First-principles data

gaseous PMe2(iPr), name: isopropyldimethylphosphine
functional: binary-encounter-Bethe (BEB) theory on Hartree-Fock orbitals with an ωB97M-V threshold
remark: not checked against measurements
maximum of the total ionization cross section σ$_{ion}$(E) for electron collisions: 17.6 Å²
E(σ$_{max}$) for electron-impact ionization: 70 eV

gaseous ScCl2(OEt), name: dichloro(ethoxo)scandium
functional: binary-encounter-Bethe (BEB) theory on Hartree-Fock orbitals with an ωB97M-V threshold
remark: not checked against measurements; Hartree-Fock's electronic state may differ from DFT's
maximum of the total ionization cross section σ$_{ion}$(E) for electron collisions: 15.9 Å²
E(σ$_{max}$) for electron-impact ionization: 76 eV

gaseous AlMe2(vinyl), name: dimethyl(vinyl)aluminium
functional: binary-encounter-Bethe (BEB) theory on Hartree-Fock orbitals with an ωB97M-V threshold
remark: not checked against measurements
maximum of the total ionization cross section σ$_{ion}$(E) for electron collisions: 14.0 Å²
E(σ$_{max}$) for electron-impact ionization: 68 eV

gaseous GaO2, name: gallium dioxide
functional: binary-encounter-Bethe (BEB) theory on Hartree-Fock orbitals with an ωB97M-V threshold
remark: not checked against measurements
maximum of the total ionization cross section σ$_{ion}$(E) for electron collisions: 5.49 Å²
E(σ$_{max}$) for electron-impact ionization: 96 eV

gaseous Rh(CO)(CNMe), name: carbonyl(methyl isocyanide)rhodium
functional: binary-encounter-Bethe (BEB) theory on Hartree-Fock orbitals with an ωB97M-V threshold
remark: not checked against measurements; Hartree-Fock's electronic state may differ from DFT's
maximum of the total ionization cross section σ$_{ion}$(E) for electron collisions: 14.6 Å²
E(σ$_{max}$) for electron-impact ionization: 82 eV

gaseous SiMeI, name: iodo(methyl)silicon
functional: binary-encounter-Bethe (BEB) theory on Hartree-Fock orbitals with an ωB97M-V threshold
remark: not checked against measurements
maximum of the total ionization cross section σ$_{ion}$(E) for electron collisions: 12.0 Å²
E(σ$_{max}$) for electron-impact ionization: 56 eV

gaseous ZnH(NMe2), name: (dimethylamido)hydridozinc
functional: binary-encounter-Bethe (BEB) theory on Hartree-Fock orbitals with an ωB97M-V threshold
remark: not checked against measurements
maximum of the total ionization cross section σ$_{ion}$(E) for electron collisions: 11.2 Å²
E(σ$_{max}$) for electron-impact ionization: 78 eV

gaseous SiCl(NH2)3, name: triaminochlorosilane
functional: binary-encounter-Bethe (BEB) theory on Hartree-Fock orbitals with an ωB97M-V threshold
remark: not checked against measurements
maximum of the total ionization cross section σ$_{ion}$(E) for electron collisions: 13.3 Å²
E(σ$_{max}$) for electron-impact ionization: 76 eV

gaseous Hf(OH)4, name: tetrahydroxohafnium
functional: binary-encounter-Bethe (BEB) theory on Hartree-Fock orbitals with an ωB97M-V threshold
remark: not checked against measurements; Hartree-Fock's electronic state may differ from DFT's
maximum of the total ionization cross section σ$_{ion}$(E) for electron collisions: 11.1 Å²
E(σ$_{max}$) for electron-impact ionization: 94 eV

gaseous SiH(NMe2), name: (dimethylamido)hydridosilicon
functional: binary-encounter-Bethe (BEB) theory on Hartree-Fock orbitals with an ωB97M-V threshold
remark: not checked against measurements
maximum of the total ionization cross section σ$_{ion}$(E) for electron collisions: 11.6 Å²
E(σ$_{max}$) for electron-impact ionization: 68 eV

gaseous CClI3, name: chlorotriiodomethane
functional: binary-encounter-Bethe (BEB) theory on Hartree-Fock orbitals with an ωB97M-V threshold
remark: not checked against measurements
maximum of the total ionization cross section σ$_{ion}$(E) for electron collisions: 19.8 Å²
E(σ$_{max}$) for electron-impact ionization: 58 eV

gaseous Ge(NH2)3, name: triamidogermanium
functional: binary-encounter-Bethe (BEB) theory on Hartree-Fock orbitals with an ωB97M-V threshold
remark: not checked against measurements
maximum of the total ionization cross section σ$_{ion}$(E) for electron collisions: 11.0 Å²
E(σ$_{max}$) for electron-impact ionization: 74 eV

gaseous BH2(vinyl), name: vinylborane
functional: binary-encounter-Bethe (BEB) theory on Hartree-Fock orbitals with an ωB97M-V threshold
remark: not checked against measurements
maximum of the total ionization cross section σ$_{ion}$(E) for electron collisions: 7.27 Å²
E(σ$_{max}$) for electron-impact ionization: 72 eV

gaseous BMe2(NEtMe), name: (ethylmethylamino)dimethylborane
functional: binary-encounter-Bethe (BEB) theory on Hartree-Fock orbitals with an ωB97M-V threshold
remark: not checked against measurements
maximum of the total ionization cross section σ$_{ion}$(E) for electron collisions: 17.9 Å²
E(σ$_{max}$) for electron-impact ionization: 76 eV

gaseous MoCpMe2, name: (cyclopentadienyl)dimethylmolybdenum
functional: binary-encounter-Bethe (BEB) theory on Hartree-Fock orbitals with an ωB97M-V threshold
remark: not checked against measurements; Hartree-Fock's electronic state may differ from DFT's; a ground state's spin is unsure
maximum of the total ionization cross section σ$_{ion}$(E) for electron collisions: 22.0 Å²
E(σ$_{max}$) for electron-impact ionization: 72 eV

gaseous GaH2Ph, name: dihydrido(phenyl)gallium
functional: binary-encounter-Bethe (BEB) theory on Hartree-Fock orbitals with an ωB97M-V threshold
remark: not checked against measurements
maximum of the total ionization cross section σ$_{ion}$(E) for electron collisions: 16.1 Å²
E(σ$_{max}$) for electron-impact ionization: 73 eV

gaseous W(OH)2, name: dihydroxotungsten
functional: binary-encounter-Bethe (BEB) theory on Hartree-Fock orbitals with an ωB97M-V threshold
remark: not checked against measurements; Hartree-Fock's electronic state may differ from DFT's; a ground state's spin is unsure
maximum of the total ionization cross section σ$_{ion}$(E) for electron collisions: 8.87 Å²
E(σ$_{max}$) for electron-impact ionization: 76 eV

gaseous InMe(OH2), name: aqua(methyl)indium
functional: binary-encounter-Bethe (BEB) theory on Hartree-Fock orbitals with an ωB97M-V threshold
remark: not checked against measurements
maximum of the total ionization cross section σ$_{ion}$(E) for electron collisions: 10.3 Å²
E(σ$_{max}$) for electron-impact ionization: 71 eV

gaseous Rh(MeCp)(cod), name: (1,5-cyclooctadiene)(methylcyclopentadienyl)rhodium
functional: binary-encounter-Bethe (BEB) theory on Hartree-Fock orbitals with an ωB97M-V threshold
remark: not checked against measurements; Hartree-Fock's electronic state may differ from DFT's
maximum of the total ionization cross section σ$_{ion}$(E) for electron collisions: 38.1 Å²
E(σ$_{max}$) for electron-impact ionization: 75 eV

gaseous TiF3Cl, name: chlorotrifluorotitanium
functional: binary-encounter-Bethe (BEB) theory on Hartree-Fock orbitals with an ωB97M-V threshold
remark: not checked against measurements; Hartree-Fock's electronic state may differ from DFT's
maximum of the total ionization cross section σ$_{ion}$(E) for electron collisions: 8.16 Å²
E(σ$_{max}$) for electron-impact ionization: 102 eV

gaseous TiCl(OMe)2, name: chlorodimethoxotitanium
functional: binary-encounter-Bethe (BEB) theory on Hartree-Fock orbitals with an ωB97M-V threshold
remark: not checked against measurements; Hartree-Fock's electronic state may differ from DFT's
maximum of the total ionization cross section σ$_{ion}$(E) for electron collisions: 15.9 Å²
E(σ$_{max}$) for electron-impact ionization: 78 eV

gaseous SiF3(OSiH3), name: trifluoro(siloxy)silane
functional: binary-encounter-Bethe (BEB) theory on Hartree-Fock orbitals with an ωB97M-V threshold
remark: not checked against measurements
maximum of the total ionization cross section σ$_{ion}$(E) for electron collisions: 9.51 Å²
E(σ$_{max}$) for electron-impact ionization: 97 eV

gaseous GeBrI3, name: bromotriiodogermane
functional: binary-encounter-Bethe (BEB) theory on Hartree-Fock orbitals with an ωB97M-V threshold
remark: not checked against measurements
maximum of the total ionization cross section σ$_{ion}$(E) for electron collisions: 21.7 Å²
E(σ$_{max}$) for electron-impact ionization: 56 eV

gaseous RuMe(CO)2, name: dicarbonyl(methyl)ruthenium
functional: binary-encounter-Bethe (BEB) theory on Hartree-Fock orbitals with an ωB97M-V threshold
remark: not checked against measurements; Hartree-Fock's electronic state may differ from DFT's
maximum of the total ionization cross section σ$_{ion}$(E) for electron collisions: 13.5 Å²
E(σ$_{max}$) for electron-impact ionization: 84 eV